Crystal	Space group	System	Method	Remark	Result
ordered In0.25Al0.75P	#215	B interstitial, chemically ordered alloy, growth conditions giving the lowest formation energy, Δμ(B) = -0.25 eV with respect to elemental B	r2SCAN with HSE06 band edges	a lower state may be missing; not checked against measurements	defect formation enthalpy with the Fermi energy at midgap 3.70 eV
Si dangling bond (backed by two Si and one O) with B in place of the Si near the interface of HfO2/SiO2 on Si(001)	-	depth 0.5 Å in the Si, lower (001) face against SiO2, interface 4	HISS	one site in one model; shallow levels aren't counted	defect charge stable across the Si bandgap 0.00 e
2H-WSe2 (space group P63/mmc) with Fe replacing 4.17% of the W atoms (6.7×10²⁰ cm⁻³)	-	bulk layered host, neutral dopant superlattice, pristine r2SCAN+rVV10 lattice constants, dopant site symmetry -6m2, without spin-orbit coupling	r2SCAN on r2SCAN+rVV10 geometries	not checked against measurements; another form is close in energy, and other methods may prefer it	separation above the conduction band edge of the valley at 0.25 of the way from K to H, undoped host 0.255 eV; depth of the valence valley at K below the valence band edge in the undoped host 0.224 eV
tungsten semicarbide	#162	Zr atom occupying a W lattice site	optB86b-vdW on r2SCAN geometries	not checked against measurements	Zr impurity formation energy, referenced to bulk Zr and bulk W -1.28 eV
ordered Ga0.25Al0.75P	#215	Ru interstitial, alloy with ordered site occupancies	G0W0 from r2SCAN + r2SCAN relaxation energies	a lower state may be missing; less sure for a partly filled d or f shell; not converged with the cell's size; not checked against measurements	(2+/1+) level relative to the valence band maximum 0.95 eV
H interstitial in amorphous In-Ga-Mg-O (In:Ga:Mg = 1:1:1)	-	Δμ = 0 relative to ½H2, EF = CBM, sample 1 with 154 atoms	HISS	a learned potential made the glass; not checked against measurements; corrected for the glass's own relaxation	E_form (q = +1, most stable site) -0.77 eV
AlCTi2	#194	Ir_i migration	DFT (r2SCAN)	-	magnetic moment of Ir at the transition state 0 μB; transition-state relaxation volume 10.6 Å3; closest Ir-Al contact in the saddle-point configuration 2.32 Å; closest Ir-Ti contact in the saddle-point configuration 2.54 Å
*Mo(CH2CHCHCH2)3 + *O → *Mo(CH2CHCHCH2)2(CH2CHCCH2) + *OH on Mo(110)	-	-	r2SCAN+rVV10//rev-vdW-DF2	this method puts whole depositions too far uphill	reaction energy with each species adsorbed separately 0.93 eV
wurtzite GaN co-doped with Zn (37.5% of cation sites) and W (12.5% of cation sites)	-	zero external stress, single Ga24Zn18W6N48 SQS cell, lowest-lying free (unconstrained) switching path found, 48-f.u. cell	HSE06 on r2SCAN+rVV10 geometries	not checked against measurements; a structure has almost no gap, so the k-mesh may be too coarse	barrier height for polarization switching 56.8 meV per formula unit
tantalum metal	#229	Cr_Ta at the 1/2⟨111⟩ edge dislocation, slip vector 1/2⟨111⟩ on (110), line sense along ⟨112⟩, one defect per 8.0 Å of dislocation length	r2SCAN on PBEsol geometries	this method missed its lab check	segregation energy to the dislocation, sign chosen so that positive means attraction 0.59 eV
overall reaction W(CO)6 (g) + 6CH3OH (g) → W (s) + 12HCHO (g)	-	-	ωB97M(2) with measured sublimation enthalpies	the same calculation in ωB97M-V missed its lab check	ΔrH(298 K) 9.33 eV
Al(C2H5)3* on Al-terminated Al3Ta(110) precovered by CH3* at 7.2 nm⁻²	-	surface cell area 1.4 nm²	rev-vdW-DF2	this method missed its lab check on clean surfaces; it may split as it lands; the layer has a lower arrangement that the search missed	binding energy to the surface (negative if bound) -0.65 eV